Simulation summary

Task: estimate the DFT-r2SCAN result for CaNb₂O₆ (calcium metaniobate) in C2/m.
Answer: bulk modulus 103 GPa

Task: estimate the DFT-r2SCAN result for the (1 0 2) face of Mn₃FeGa₄ in P4/mmm.
Answer: work function 4.31 eV

Task: estimate the DFT-r2SCAN result for ErPdP in Pnma.
Answer: volume 17.4 Å³/atom

Q: What does DFT-r2SCAN give for W₁₇O₄₇ in P2/m (remark: the magnetic order is undecided)?
A: The net moment is 0.00 μB/atom.

Task: estimate the rev-vdW-DF2 result for DySbTe₃ in R3m.
Answer: energy of formation -0.74 eV/atom

Task: estimate the the study of doping limits (r2SCAN, against HSE06's band edges) result for Zn₂PN₃ in Cmc2₁.
Answer: p-type doping limit above the valence-band top 0.46 eV and n-type doping limit below the conduction-band bottom 0.73 eV

Task: estimate the r2SCAN, averaged at 300 K, over all directions result for AgAlS2 in P3m1.
Answer: mean hole mass 0.93 mₑ

Task: estimate the HSEsol result for LaIn₁₅Te₈Se₁₆ in P1 (spin-unpolarized).
Answer: energy of formation -0.62 eV/atom

Task: estimate the r2SCAN+rVV10 result for La₁₀Se₁₉ in P4₂/n.
Answer: bulk modulus 70 GPa

Q: What does DFT-r2SCAN give for NaCa₃RuO₆ in R3̄c?
A: The bulk modulus is 113 GPa.

Q: What does HSE06 with spin-orbit coupling give for Bi4Te5Se in Cm?
A: The theoretical band gap is 0.07 eV.

Task: estimate the DFT-r2SCAN result for a dilute Cd solute in Ti3NbN4 in Pm-3m.
Answer: heat of solution of Cd 2.63 eV, heat of solution of Cd at saturation 2.63 eV and change of volume by one atom of Cd 4.6 Å³

When MgGa2O4 (spinel, Fd-3m) is measured, the bulk modulus is 192 GPa (single crystal, 298 K, calculated from measured stiffnesses).
Q: What does DFT-r2SCAN give for inverse spinel magnesium gallium oxide in P4₁22?
A: The bulk modulus is 198 GPa.

Task: estimate the DFT-r2SCAN result for Bi₄Ge₅IrO₁₈ in Pm.
Answer: largest atomic moment 1.14 μB and magnetisation 0.08 T

Task: estimate the r2SCAN+rVV10 result for LiCd₂GaS₄ in I4̄2m.
Answer: density 3.99 g/cm³, energy above competing phases 5 meV/atom and cohesive energy 3.43 eV/atom

Task: estimate the DFT-r2SCAN result for Mg₂PtSn in F4̄3m.
Answer: net moment 0.00 μB/atom